Computed values

Calculations on GeSi3 (P3m1) with DFT-PBEsol (remark: doubtful: the gap is so narrow that the bands may be inverted) yield an average electron effective mass of 0.29 m_0.
Calculations on Pb5SnS4Se2 (C2/m) (+1.5% [010] uniaxial strain) with DFT (r2SCAN) yield an average electron effective mass of 0.16 m_0.
With PBE+D3, we obtain for Ba2O3 (I41md) an average electron effective mass of 1.43 m_0.
Calculations on ScGa3Al4N8 (Pm) with DFT-PBEsol yield an average electron effective mass of 0.27 m_0.
Calculations on ordered Hf0.75Zr0.25O2 (Pmm2) (+1.2% (100) biaxial strain) with DFT-PBE yield an average electron effective mass of 1.09 m_0.
Calculations on NaLaHf2O6 (I-42m) (+1% [001] uniaxial strain) with DFT-PBEsol (remark: doubtful) yield an average electron effective mass of 1.26 m_0.
Calculations on WMo3S6Se2 (Cm) ((100) in-plane biaxial strain of +4.5%, no out-of-plane cell relaxation) with r2SCAN+D3(BJ) (remark: doubtful: the gap is so narrow that the bands may be inverted) yield an average electron effective mass of 0.58 m_0.
With DFT-PBE, we obtain for Sr2TiSnO6 (P4/mmm) (on the lattice of Ba2TiSnO6) an average electron effective mass of 0.69 m_0.
Calculations on cubic TiO2 (Fm-3m) with DFT-PBE yield an average electron effective mass of 0.71 m_0. In the lab, TiO2 (anatase, I41/amd) shows an electron mass of 1 m_e (smallest effective mass, slightly oxygen-deficient).
With PW91, we obtain for Mg2GeSiN4 (P21) an average electron effective mass of 0.31 m_0.
With PBE+D3, we obtain for CdInAlO4 (R3m) ([0001] axis strained by +2%, remaining dimensions unchanged) (remark: doubtful: the differences between the cells may be largely numerical noise or rounding) an average electron effective mass of 0.19 m_0.
Calculations on NaCuH2O2 (C2) with PBE+U+D3(BJ) yield an average electron effective mass of 0.89 m_0.
With DFT-PBE, we obtain for GaAl2PAs2 (P3m1) (+0.75% [0001] uniaxial strain) an average electron effective mass of 0.09 m_0.
With DFT-PBEsol, we obtain for InGaO3 (Cm) (+0.75% [010] uniaxial strain) an average electron effective mass of 0.19 m_0.
With r2SCAN+rVV10, we obtain for ZnSn5O6 (Cm) an average electron effective mass of 0.31 m_0.
With DFT (r2SCAN), we obtain for ZnCdSSe (Pm) (-2% [010] uniaxial strain) an average electron effective mass of 0.14 m_0.
With DFT-PBE, we obtain for YScIn2N4 (P2/m) an average electron effective mass of 0.27 m_0.
Calculations on Bi2Sb2Se3STe2 (R3m) with DFT (LDA) yield an average electron effective mass of 0.13 m_0.
Calculations on SiO2 (C2/c) (+1.6% (010) biaxial strain) with AM05 yield an average electron effective mass of 0.58 m_0. Experimentally, SiO2 (amorphous) has an electron mass of 0.5 m_e (film, tunnelling effective mass, thermally grown thin oxide, Fowler-Nordheim tunnelling).
With revPBE, we obtain for LuYAl2O6 (P4/mmm) an average electron effective mass of 0.46 m_0.
Calculations on RbKHg2F6 (P4/mmm) with DFT-PBEsol yield an average electron effective mass of 0.35 m_0.
Calculations on wurtzite AlSb (P63mc) (-4.5% biaxial strain in the (0001) plane) with DFT-PBE yield an average electron effective mass of 0.28 m_0. When unstrained AlSb (zincblende, F-43m) is measured, the electron mass is 0.4 m_e.
With DFT-PBEsol, we obtain for CdZnIn4O8 (F-43m) an average electron effective mass of 0.17 m_0.
With DFT-PBE, we obtain for ordered Hf0.25Zr0.75O2 (P-4m2) (-0.8% (001) biaxial strain) an average electron effective mass of 0.89 m_0.
With DFT-PBE, we obtain for NaSr3BiO6 (R-3c) (+2.4% uniaxial strain along [1-100]) an average electron effective mass of 0.44 m_0.
Calculations on K3NbO8 (I-42m) (same cell size and shape as Rb3NbO8) with revTPSS yield an average electron effective mass of 2.82 m_0.
With r2SCAN+D3(BJ), we obtain for BiBr3 (P6322) (-4.5% (0001) biaxial strain) (remark: doubtful: the result may have an error that comes from the set-up or the analysis) an average electron effective mass of 0.63 m_0.
Calculations on In2GaAlO6 (Cm) with DFT (LDA) yield an average electron effective mass of 0.19 m_0.
With PBE+D3, we obtain for ilmenite-type MgGeO3 (under an applied pressure of 2.5 GPa) an average electron effective mass of 0.32 m_0.
Calculations on BaSrTi2O6 (P4/mmm) with DFT (r2SCAN) yield an average electron effective mass of 0.62 m_0.
With DFT (r2SCAN), we obtain for LuScTa2O8 (Cm) an average electron effective mass of 1.89 m_0.
With DFT-PBE, we obtain for GeSi2N4 (Pm) an average electron effective mass of 0.40 m_0.